Computed values

Ti3TaNb [C2/m] / r2SCAN+D3(BJ)-ATM / calculated band gap: 0.00 eV